Simulation summary

With MACE-MPA-0 (machine-learned potential), we obtain for BaSrGa4 (space group F-43m) (remark: without LO-TO splitting) a top optical phonon of 127 cm⁻¹.
Calculations on Bi2STeCl2 (space group P3m1) (+2% uniaxial strain along [0001]) with DFT-LDA (remark: without LO-TO splitting) yield a top optical phonon of 256 cm⁻¹.
Calculations on hcp Sr with PET-OMAD-S (machine-learned potential) (remark: without LO-TO splitting) yield a top optical phonon of 97 cm⁻¹.
Calculations on MgCdGe2As4 (space group I-4) with vdW-DF2 (remark: without LO-TO splitting) yield a top optical phonon of 260 cm⁻¹.
Calculations on HfPdCuSn2 (space group No. 119) with HSE06 hybrid DFT (remark: without LO-TO splitting) yield a top optical phonon of 235 cm⁻¹.
Calculations on Ag2Rh3Zn (space group P4/mmm) (on the lattice of Ag2Cu3Zn) with DFT (PBEsol) (remark: without LO-TO splitting) yield a top optical phonon of 287 cm⁻¹.
Calculations on Mg3BN3 (space group P4/mmm) with PET-OMat-S (machine-learned potential) (remark: without LO-TO splitting) yield a top optical phonon of 1721 cm⁻¹.
Calculations on MgCdO2 (space group I-42d) with PET-OMAD-S (machine-learned potential) (remark: without LO-TO splitting) yield a top optical phonon of 538 cm⁻¹.